DFT results

With r²SCAN+rVV10, we obtain for Si0.76H0.24 glass (2.285 g/cc) (remark: a learned potential made the glass) an E-modulus of 102 GPa, a ⟨CN⟩ of 4.01, an average bond distance of 2.327 Å, an energy of formation ΔEf of 0.239 eV atom⁻¹ and a hydrostatic pressure of 4.4 GPa. With r²SCAN, we obtain for amorphous Hf77La15Zr8 oxynitride with 40% N (remark: a learned potential made the glass) a static relative permittivity of 24.5. With r²SCAN with HSE06's shift, we obtain for Si0.77Mg0.23O0.42N0.9 glass (remark: a learned potential made the glass) a calculated Tauc bandgap Eg of 4.88 eV and a n at 633 nm of 1.886. With r²SCAN with HSE06's shift, we obtain for In2O3-HfO2 glass (molar ratio 57.5:42.5) (remark: a learned potential made the glass) a n at 633 nm of 2.104. With r²SCAN with HSE06's shift, we obtain for Al2O3-Lu2O3 glass (38 mol% Lu2O3, balance Al2O3) (remark: a learned potential made the glass) a calculated Tauc bandgap Eg of 5.46 eV and a n at 633 nm of 1.791. With r²SCAN+rVV10, we obtain for TiO2-SiO2-Al2O3 glass (molar ratio 54.3:37:8.7) (remark: a learned potential made the glass) a ρ of 3.138 g/cm3, an E-modulus of 94.2 GPa, an average cation coordination of 4.67, an average bond distance of 1.806 Å and an energy of formation ΔEf of -3.14 eV atom⁻¹. Calculations on HfO2-Nb2O5-Ta2O5 glass (molar ratio 68.4:24.3:7.2) with r²SCAN (remark: a learned potential made the glass) yield a static relative permittivity of 19.4. With r²SCAN, we obtain for ZnO-In2O3-ZrO2-Ga2O3 glass (molar ratio 57.1:16.1:18.6:8.1) (remark: a learned potential made the glass) a static relative permittivity of 16.7. With r²SCAN with HSE06's shift, we obtain for SiO2-Al2O3-La2O3-TiO2 glass (molar ratio 67.1:19:7.6:6.3) (remark: a learned potential made the glass) a calculated Tauc bandgap Eg of 5.06 eV and a n at 633 nm of 1.620. Calculations on amorphous Si64B30Ge6 oxide with r²SCAN+rVV10 (remark: a learned potential made the glass) yield a ρ of 2.182 g/cm3, an E-modulus of 49.9 GPa, an average cation coordination of 3.71, an average bond distance of 1.566 Å and an energy of formation ΔEf of -2.76 eV atom⁻¹. With r²SCAN with HSE06's shift, we obtain for amorphous Si60Al35Y5 oxynitride with 46% N (remark: a learned potential made the glass) a calculated Tauc bandgap Eg of 5.16 eV and a n at 633 nm of 1.817. With r²SCAN+rVV10, we obtain for Si0.73H0.27 glass (2.090 g/cc) (remark: a learned potential made the glass) an E-modulus of 81.8 GPa, a ⟨CN⟩ of 3.98, an average bond distance of 2.342 Å, an energy of formation ΔEf of 0.212 eV atom⁻¹ and a hydrostatic pressure of 1.7 GPa. With r²SCAN with HSE06's shift, we obtain for amorphous Hf39Zr36La25 oxide (remark: a learned potential made the glass) a calculated Tauc bandgap Eg of 5.23 eV and a n at 633 nm of 2.126. With r²SCAN, we obtain for non-crystalline Co66B27Y7 (remark: a learned potential made the glass) a ρ of 7.577 g/cm3, a ⟨CN⟩ of 11.7, an average bond distance of 2.428 Å and an energy of formation ΔEf of -0.0570 eV atom⁻¹. Calculations on Ta2O5-HfO2 glass (34.7 mol% HfO2, balance Ta2O5) with r²SCAN+rVV10 (remark: a learned potential made the glass) yield a ρ of 7.881 g/cm3, an E-modulus of 99.7 GPa, an average cation coordination of 5.74, an average bond distance of 1.989 Å and an energy of formation ΔEf of -3.15 eV atom⁻¹. Calculations on ZrO2-TiO2-HfO2-MgO glass (molar ratio 47:31:11:11) with r²SCAN (remark: a learned potential made the glass) yield a static relative permittivity of 24.0. With r²SCAN, we obtain for non-crystalline Fe66B13Co11Mo10 (remark: a learned potential made the glass) a ρ of 7.919 g/cm3, a ⟨CN⟩ of 12.4, an average bond distance of 2.538 Å and an energy of formation ΔEf of 0.109 eV atom⁻¹. With r²SCAN+rVV10, we obtain for amorphous Ag19Si11Te70 (remark: a learned potential made the glass) a ρ of 6.006 g/cm3, an E-modulus of 27.9 GPa, a ⟨CN⟩ of 3.49, an average bond distance of 2.789 Å and an energy of formation ΔEf of 0.0421 eV atom⁻¹. With r²SCAN with HSE06's shift, we obtain for Hf0.78Y0.22O0.81N0.72 glass (remark: a learned potential made the glass) a calculated Tauc bandgap Eg of 3.33 eV and a n at 633 nm of 2.392. With r²SCAN with HSE06's shift, we obtain for amorphous Hf89La11 oxide (remark: a learned potential made the glass) a calculated Tauc bandgap Eg of 5.51 eV and a n at 633 nm of 2.086. With r²SCAN+rVV10, we obtain for SiO2-B2O3-TiO2 glass (molar ratio 62.5:13.6:23.9) (remark: a learned potential made the glass) a ρ of 2.365 g/cm3, an E-modulus of 51.1 GPa, an average cation coordination of 3.84, an average bond distance of 1.621 Å and an energy of formation ΔEf of -2.92 eV atom⁻¹. With r²SCAN+rVV10, we obtain for In2O3-Al2O3-SnO2 glass (molar ratio 54.4:21.1:24.6) (remark: a learned potential made the glass) a ρ of 6.094 g/cm3, an E-modulus of 114 GPa, an average cation coordination of 5.39, an average bond distance of 2.070 Å and an energy of formation ΔEf of -2.12 eV atom⁻¹. Calculations on MgO-Al2O3-HfO2 glass (molar ratio 56.6:20.5:22.9) with r²SCAN with HSE06's shift (remark: a learned potential made the glass) yield a calculated Tauc bandgap Eg of 5.46 eV and a n at 633 nm of 1.769. Calculations on Al0.54La0.46O1.39N0.07 glass with r²SCAN+rVV10 (remark: a learned potential made the glass) yield a ρ of 4.767 g/cm3, an E-modulus of 95.0 GPa, an average cation coordination of 5.33, an average bond distance of 2.205 Å and an energy of formation ΔEf of -3.36 eV atom⁻¹. Calculations on HfO2-Al2O3-ZrO2 glass (molar ratio 67.8:17:15.2) with r²SCAN (remark: a learned potential made the glass) yield a static relative permittivity of 16.8. Calculations on amorphous Ge15As11Se55S19 with r²SCAN with HSE06's shift (remark: a learned potential made the glass) yield a n at 1550 nm of 2.422. With r²SCAN with HSE06's shift, we obtain for BaO-doped TiO2 glass (16 mol% BaO) (remark: a learned potential made the glass) a calculated Tauc bandgap Eg of 4.15 eV and a n at 633 nm of 2.239. Calculations on Si0.35N0.4H0.25 glass (2.062 g/cc) with r²SCAN (remark: a learned potential made the glass) yield a static relative permittivity of 5.46. With r²SCAN+rVV10, we obtain for amorphous In38Sn38Mg24 oxide (remark: a learned potential made the glass) a ρ of 6.134 g/cm3, an E-modulus of 121 GPa, an average cation coordination of 5.59, an average bond distance of 2.102 Å and an energy of formation ΔEf of -1.99 eV atom⁻¹. With r²SCAN with HSE06's shift, we obtain for Hf0.87Zr0.13O2 glass (remark: a learned potential made the glass) a calculated Tauc bandgap Eg of 5.29 eV and a n at 633 nm of 2.108. Calculations on amorphous Fe45B26Co18Nb11 with r²SCAN (remark: a learned potential made the glass) yield a ρ of 7.615 g/cm3, a ⟨CN⟩ of 11.9, an average bond distance of 2.468 Å and an energy of formation ΔEf of -0.0387 eV atom⁻¹. Calculations on Hf0.65La0.19Mg0.16O1.08N0.44 glass with r²SCAN+rVV10 (remark: a learned potential made the glass) yield a ρ of 8.274 g/cm3, an E-modulus of 136 GPa, an average cation coordination of 5.88, an average bond distance of 2.199 Å and an energy of formation ΔEf of -3.02 eV atom⁻¹.